Calculated properties

Q: What does GGA-PBEsol give for a neutral Au antisite on the Cu site in CuAuSn (#139) (30 atoms per supercell)?
A: The average outward displacement of the defect's nearest neighbors is 0.054 Å and the largest displacement of a host atom is 0.136 Å.

Q: What does DFT-LDA give for a sheet of C2As2Te (P-3m1) (1 layer)?
A: The WF is 4.65 eV.

Q: What does BLYP give for Mn substituting for Pb in antiperovskite Ca3PbO (Pm-3m) (1 in 8) (remark: doubtful: it includes the strain energy of another functional's geometry)?
A: The substitution energy is 3.49 eV.

Task: estimate the GGA-PBEsol result for a neutral vacancy on the C sublattice (6-fold site) in rhombohedral Al4C3 (#166) ((0001)-oriented, in-plane biaxial strain of -1.5%, supercell size 28 atoms) (remark: doubtful: the moment doesn't fit the electron count, so bands are partly filled on this k-mesh).
Answer: cell spin magnetic moment 0.647 Bohr magnetons and largest local spin magnetic moment μ_spin 0.023 Bohr magnetons